DFT-PBE predicts that Br_S in orthorhombic dihafnium sulfide (Hf2S) [Cmcm] (-0.75% biaxial strain in the (11-20) plane, 1/8 doping) has a density of electronic states g(E) within roughly 0.4 eV on either side of the Fermi level of 0.475 states/eV per atom.
revPBE predicts that rhombohedral V2Te3 (vanadium telluride) [R-3] has a density of electronic states g(E) within roughly 0.4 eV on either side of the Fermi level of 0.851 states/eV per atom, a spin polarization near the Fermi level of 81.84 % and a largest atomic spin magnetic moment of 1.982 μ_B.
r²SCAN+SOC gives Mo_Ta in C15 Be2Ta (1 out of 8) a density of electronic states g(E) within roughly 0.4 eV on either side of the Fermi level of 0.534 states/eV per atom.
DFT-PBEsol gives In_Al in cubic TiCo4Al intermetallic [F-43m] (1 out of 4) a density of electronic states g(E) within roughly 0.4 eV on either side of the Fermi level of 1.272 states/eV per atom, a spin polarization near the Fermi level of -26.00 % and a largest atomic spin magnetic moment of 0.544 μ_B.
LAK predicts that orthorhombic platinum silicide [Pnma] has a density of electronic states g(E) within roughly 0.4 eV on either side of the Fermi level of 0.235 states/eV per atom.
DFT-PBEsol predicts that trigonal AlGa2PSb2 [P3m1] has a density of electronic states g(E) within roughly 0.4 eV on either side of the Fermi level of 0.061 states/eV per atom.
DFT-PBE predicts that orthorhombic ordered Zr0.5Ti0.5Si [Pmc2_1] has a density of electronic states g(E) within roughly 0.4 eV on either side of the Fermi level of 0.364 states/eV per atom.
DFT-PBE predicts that trigonal LaAl2Pb2 intermetallic [P-3m1] has a density of electronic states g(E) within roughly 0.4 eV on either side of the Fermi level of 0.486 states/eV per atom.